First-principles data

compound; symmetry; method; result
Ta6Mn5Co; #71; r2SCAN; "elastic constant C11 402 GPa; elastic constant C12 144 GPa; elastic constant C13 197 GPa; elastic constant C22 458 GPa; elastic constant C23 142 GPa; elastic constant C33 402 GPa"
TaWIr2; #51; r2SCAN; "elastic constant C44 155 GPa; elastic constant C55 231 GPa; elastic constant C66 185 GPa"
KSbO2; #15; r2SCAN; elastic constant C46 -5.5 GPa
Zr6MoIn; R-3; r2SCAN; "elastic constant C11 152 GPa; elastic constant C12 56.7 GPa; elastic constant C13 75.6 GPa; elastic constant C33 163 GPa; elastic constant C44 41.5 GPa; elastic constant C14 0.8 GPa"
LiMgPtSb; #216; r2SCAN; "elastic constant C11 113 GPa; elastic constant C12 84.9 GPa; elastic constant C44 61.2 GPa"
YPtSi2; #63; r2SCAN; "elastic constant C11 185 GPa; elastic constant C12 120 GPa; elastic constant C13 74.2 GPa; elastic constant C22 209 GPa; elastic constant C23 129 GPa; elastic constant C33 211 GPa"
Y6PtAs2S3; #12; r2SCAN; "elastic constant C44 75.4 GPa; elastic constant C55 36.7 GPa; elastic constant C66 39.4 GPa; elastic constant C15 11.6 GPa; elastic constant C25 -8.1 GPa; elastic constant C35 -5.4 GPa"
VPtGa; #11; r2SCAN; "elastic constant C11 196 GPa; elastic constant C12 174 GPa; elastic constant C13 105 GPa; elastic constant C22 196 GPa; elastic constant C23 130 GPa; elastic constant C33 297 GPa"